DFT results

When a surface Cu atom (bonded to 9 Cu, and to In of the adsorbate; level with the adsorbate-free surface's top heavy atom; one of 3 alike) beside intact adsorbed (3-dimethylaminopropyl)dimethylindium on bare Cu(111) (coverage 1.14 per nm²) is calculated with r²SCAN ΔSCF on r²SCAN+rVV10 geometries (remark: its lab check passed, but had no case like this; partly dissociated, with a bond stretched by over 18%; at best metastable, as a reacted form is lower), the Cu 2p3/2 core-level binding energy relative to E_F (calibrated against one experimental peak) is 932.66 eV, the E_B(Cu 2p3/2) − E_B(substrate Cu 2p3/2) is -0.14 eV, the initial-state component of the Cu 2p3/2 binding energy shift with respect to the substrate line is -0.19 eV and the relaxation contribution to the Cu 2p3/2 chemical shift with respect to the substrate peak is 0.05 eV.